{"compound": "amorphous InGaZnO4 of low density (5.24 g/cm³)", "system": "O atom (neighbours Ga at 1.79 Å (which has 4 O), Ga at 1.87 Å (5 O), Zn at 1.91 Å (4 O)), defect-free, quenched sample 3", "method": "LAK ΔSCF on r²SCAN geometries", "remark": "not checked against measurements; a learned potential made the glass", "O 1s BE shift vs. mean O BE of the defect-free film [eV]": -0.30}
{"compound": "a-SiO2 (4.1 OH/nm²)", "system": "O atom (in a molecule with no bond to the surface; bonded to H and C; accepting an H bond from O, donating an H bond to O) of intact adsorbed EtOH, adsorbed at a surface density of 0.69 × 10¹⁴ per cm²", "method": "HSE06 ΔSCF on r²SCAN+rVV10 geometries", "remark": "not checked against measurements; one small patch, and a learned potential made the glass; the surface is metastable, as it has a lower form", "core-level O 1s binding-energy shift (relative to O bonded to H and C in gaseous EtOH) [eV]": -0.21}